Calculated properties

Q: What does HISS give for interstitial Ni in monoclinic HfO2 [P21/c] (net spin 0 μB at charge 0 and 1 μB at charge -1) (remark: a lower electronic state was found; one charge is never the lowest (negative U); such barriers missed their lab check, and real ones can be far lower)?
A: The E_b,n (classical, CC diagram, q = 0 before capture) is 0.10 eV.

Task: estimate the binary-encounter-Bethe (BEB) theory on G0W0 levels//ωB97X-D3(BJ) result for gaseous RhCp(CO)(py) (name: carbonyl(cyclopentadienyl)(pyridine)rhodium) (remark: not checked against measurements).
Answer: electron-impact total ionization cross section (TICS) at 50 eV 35.6 Å², electron-impact total ionization cross section (TICS) at 70 eV 37.5 Å², electron-impact total ionization cross section (TICS) at 100 eV 36.5 Å², electron-impact total ionization cross section (TICS) at 200 eV 29.1 Å², electron-impact total ionization cross section (TICS) at 500 eV 17.2 Å² and electron-impact total ionization cross section (TICS) at 1000 eV 10.5 Å²

Task: estimate the TASK on r²SCAN geometries result for hexagonal InN (P63mc) with Sn substituting for 6.25% of the In atoms (2.0×10²¹ cm⁻³) (neutral dopants in a periodic supercell, undoped r2SCAN lattice parameters, without SOC) (remark: not checked against measurements).
Answer: rms electron–impurity matrix element times supercell volume at momentum transfer 0.55 Å⁻¹, 1.44 eV from the band edge 52 eV Å³

Q: What does B3LYP-D4/C-PCM give for the transition state in the aqueous cleavage of the Ge-Ge bond of Ge(GeH3)(OH)2-GeH3 (a cluster model of germanium) by water (no further explicit waters, etchant at 1 mol/L, direct path with no adduct; at this point: Ge-O forms, Ge-Ge breaks and H transfer)?
A: The Ge–Ge distance to the leaving group is 3.277 Å, the imaginary frequency (absolute value) is 144 cm^-1, the Ge-O distance (forming bond) is 2.001 Å and the forming bond–leaving group bond angle is 72 deg.

Task: estimate the RPBE + transition-state theory with r²SCAN vibrations result for Al6Re [Cmcm] (0.2 at.% excess Re) (remark: the same calculation in r2SCAN missed its lab check on diffusion in compounds; a lower path may exist).
Answer: Arrhenius activation energy of the b-axis mass-transport diffusion coefficient of complete formula units (not a tracer coefficient) at 300 °C 2.46 eV, log10 of the mass-transport (not tracer) diffusion coefficient of whole formula units in cm²/s at 100 °C along the b axis -34.8, log10 of the mass-transport (not tracer) diffusion coefficient of whole formula units in cm²/s at 300 °C along the b axis -23.2 and log10 of the mass-transport (not tracer) diffusion coefficient of whole formula units in cm²/s at 400 °C along the b axis -20.0

Q: What does LAK on r²SCAN geometries give for an O atom (bonded to 3 Ga; 2.89 Å from the defect) (the lower in coupling of 2 such) at interstitial H (charge -1; as a hydroxyl; nearest metals Ga at 2.5 Å, Ga at 2.6 Å, Ga at 2.9 Å, Ga at 3.2 Å and Ga at 3.2 Å) in amorphous-phase Ga₂O₃ (remark: such values missed their lab check; a learned potential made the glass; it may ionize in a larger cell; metals trap two of the electrons)?
A: The ¹⁷O quadrupolar coupling constant C_Q is 4.98 MHz.

Task: estimate the r²SCAN+rVV10 result for the band of the Ga-O stretch of OH bonded to Ga (the lower in wavenumber of 2 such; one mode per cell) at the reacting site before the step O-H* + Si(OEt)4 → O-Si(OEt)3* + EtOH on amorphous InGaZnO₄ surface carrying 6.9 × 10¹⁴ OH/cm² (slab model with a cell area of 1.2 nm²) (remark: not checked against measurements; one small patch, and a learned potential made the glass).
Answer: infrared intensity per cell for polarization perpendicular to the surface 22 km/mol

Task: estimate the rev-vdW-DF2//r²SCAN+rVV10 result for the reaction Br(g) → Br(surface) on initially bare 4H-SiC(11-20), after adsorbing 1.9 Br per nm² (1.07 nm² cell) (remark: r2SCAN+rVV10 missed its lab check on metals).
Answer: average reaction energy from zero to this coverage -3.07 eV

Task: estimate the r²SCAN ΔSCF on r²SCAN+rVV10 geometries result for a surface Zn atom (bonded to O and 2 F, and to O of the adsorbate; 0.3 Å below the adsorbate-free surface's top heavy atom) beside intact adsorbed hexafluoroacetylacetone (enol) on fluorinated w-ZnO(101̄0), 11.9 F nm⁻² (0.75 nm⁻² coverage) (remark: its lab check passed, but had no case like this; the surface is metastable, as it has a lower form; at best metastable, as a reacted form is lower; a bond of the surface opens).
Answer: ΔE_B(Zn 2p3/2) relative to the substrate line 0.68 eV, initial-state component of the Zn 2p3/2 binding energy shift with respect to the substrate line -0.11 eV and ΔBE_final(Zn 2p3/2) vs. substrate peak 0.79 eV

Q: What does r²SCAN on HSE06 geometries give for Cu on Y's site in cubic Y2O3 [Ia-3] (charge 0, spin 1, on the Y site with 6 O at a mean 2.28 Å, about S6 symmetry, nucleus: Cu with 6 O at 2.13 Å, part of the defect and with the most spin)?
A: The spin density integrated over the atom's Voronoi cell is 0.929 electrons.

Task: estimate the HSE06 on r²SCAN geometries result for Cl_i at the core of the undissociated screw dislocation in Ge [Fd3̄m, No. 227] (Burgers vector 1/2⟨110⟩, line along ⟨110⟩, core structure: glide set, reconstructed with a double period, one defect per 16.1 Å of line) (remark: the same calculation in r2SCAN missed its lab check in Si; the clean core has a lower form, which was corrected for; an electronic state is unsure).
Answer: binding energy to the dislocation (positive = attractive) at a Fermi level 0.17 eV above the VBM 2.49 eV and binding energy to the dislocation (positive = attractive) at a Fermi level 0.42 eV above the VBM 2.49 eV

Task: estimate the PBEsol on rescaled r²SCAN geometries result for Cl bound to the O vacancy in RuO₂ [P4₂/mnm, No. 136] (Cl with 3 Ru and 5 O neighbors, including O vacancy formation, chemical potentials from gaseous Cl₂ for Cl and the pure element for O) (remark: not checked against measurements; run without spin, though r2SCAN would give the crystal moments).
Answer: E_sol (no ZPE) 2.74 eV and solution energy including r2SCAN zero-point energy 2.79 eV

Task: estimate the ωB97M-V//r²SCAN+rVV10 result for the reaction Zr(THF)2* + 4 F* → Zr vacancy + ZrF4(THF)2(g) at a top Zr atom (originally bonded to 6 F; already out on the surface, 6.4 Å from its lattice site) on fluorinated (1̄11) facet of m-ZrO₂ carrying 18.0 F per square nanometre (reconstructed surface, 1.33 nm² cell) (remark: not checked against measurements; the last uptake includes an O atom's return to its site; the surface has many rebuilt forms, and lower ones may exist; the surface is metastable, as it has a lower form).
Answer: E_des(etch product) 4.00 eV

Q: What does HSE give for a regular Si-Si bond with added N near the interface of SiO2 on Si(001) (0.2 Å into the amorphous SiO2 from interface 2) (remark: one site in one model; the defect moves or rebonds away from this site)?
A: The integrated spin density in charge state +1 is 0.00 μ_B, the nearest-neighbor distance of the N atom, to Si, charge state +1 is 1.707 Å and the IAO atomic charge of N for the defect in charge state +1 is -1.12 e.

Task: estimate the HSE06-D3(BJ)//r²SCAN+rVV10 with a ωB97M-V cluster correction result for the etch step H(g) → H (on the site's own Si), with the surface's Si-Ge parted (the first reaction of H• near the Si-Ge back bond of (*Ge)(*GeCl)(*Si)SiCl) on Si₀.₅Ge₀.₅(100)-(2×1) with one Cl per dimer atom (in-plane supercell area: 1.22 nm2) (remark: not checked against measurements; one random arrangement of the alloy).
Answer: adsorption energy E_ads prior to reaction, with negative values for exothermic adsorption 0.03 eV and reaction energy relative to the separated reactants -1.39 eV

Task: estimate the HSE06 on r²SCAN geometries result for an O atom (bonded to 1 In and 2 Ga; 4.00 Å from the defect) at an O vacancy holding one H (charge +1; as H on metal; the missing O was bonded to 3 Ga; nearest metals Ga at 2.0 Å, Ga at 2.1 Å, Ga at 2.2 Å, In at 3.5 Å and In at 3.7 Å) in amorphous In-Ga mixed oxide with a molar In-to-Ga ratio of 1:5 (remark: such values missed their lab check; a learned potential made the glass).
Answer: ¹⁷O quadrupolar coupling constant C_Q 5.09 MHz